Computed values

VW3C4 [P63/mmc] / r²SCAN / weight gain in the first step of nickel uptake 108.3 %